Calculated properties

TiZrSn2Bi2 (P4mm) was studied in DFT (PBEsol), where its lowest q = 0 optical phonon frequency ν_opt (minus sign if imaginary) equals 67.30 cm⁻¹.
Ti3ZnGa3Ge2 (#189) was studied in r2SCAN meta-GGA, where its electronic density of states near the Fermi level (within about 0.2 eV) equals 0.544 states/eV per atom.
MgV2Cl6 (C2/m) was studied in r²SCAN+D3(BJ) (remark: not the ground state), where its calculated bandgap energy equals 2.38 eV.
Mg2Sc2Cu4B (#139) was studied in MGGAC, where its calculated bandgap energy equals 0.00 eV.
Within LDA (VWN), EuTi2Ir2 (#139) is found to have an electronic density of states near the Fermi level (within about 0.2 eV) of 1.438 states/eV per atom, a DOS spin polarization near EF of 40.95 % and a maximum spin magnetic moment on a single atom of 6.630 Bohr magnetons.
Within MACE-MPA-0 (machine-learned potential), BeS (P42/mnm) is found to have an E_form of -1.02 eV/atom. In experiments on BeS (F-43m), the formation enthalpy is -1.23 eV/atom (298 K).
Within r2SCAN meta-GGA, CsLuSeTe (#160) is found to have a mean atomic volume of 34.6 A^3/atom.
MgCd4ZnO6 (#6) was studied in SevenNet-l3i5 (machine-learned potential), where its E_form equals -1.28 eV/atom.
Na2LaTlI6 (#146) (at 1 GPa) was studied in r2SCAN meta-GGA, where its calculated bandgap energy equals 3.14 eV.
Within r2SCAN meta-GGA, AlBP2 (R3m) (+1% uniaxial strain along [0001]) is found to have a lowest q = 0 optical phonon frequency ν_opt (minus sign if imaginary) of 148.1 cm⁻¹, an isotropic average of the lattice thermal conductivity tensor at 300 K of 61.46 W/(m·K), a basal-plane (⊥ c) lattice thermal conductivity at T = 300 K of 60.32 W/(m·K), a c-axis κ_lat at 300 K of 63.74 W/(m·K) and an average κL at 300 K (isotopically pure) of 62.39 W/(m·K).
Within r²SCAN+D3(BJ), Nb4Si3GeTe4 (#121) is found to have a mean atomic volume of 21.0 A^3/atom.
Within r2SCAN meta-GGA, PdCu7 (#225) is found to have a mean atomic volume of 11.9 A^3/atom.